hexagonal zirconium monoxide (P6̄2m) by HSE06 -> calculated band gap 0.00 eV